interstitial O near the interface of amorphous Al2O3 on amorphous InGaZn4O7, 0.3 Å into the amorphous Al2O3 from interface 2, bonded to 3 Al at charge 0, bonded to 3 Al at charge -2
functional: HSE06
remark: one site in one model; the defect moves or rebonds away from this site
net spin magnetic moment in charge state -1: 1 Bohr magnetons
d(O–Al), shortest bond of the O atom, q = -1: 1.736 Å
intrinsic atomic orbital (IAO) partial charge of O in charge state -1: -0.91 e
largest Hirshfeld atomic magnetic moment, on O, in charge state -1: 0.62 Bohr magnetons

the reaction SiH2I2* → SiHI2* + H* on Si-terminated C54-TiSi2(111) precovered with 4.4 CH3CH(CH3)O per nm², 1.36 nm² cell
functional: rev-vdW-DF2
remark: this method missed its lab check on clean surfaces' barriers; the surface itself rearranges; the layer rearranges into a higher form than its reference, and a lower one may exist; the layer has a lower arrangement that the search missed; counts from the reactant's rearranged layer; the top may be too high, as its layer is in a higher form than the reactant's; the search may have missed a lower arrangement of the layer
Ea of the reverse step, with the products adsorbed apart as the reference: 1.57 eV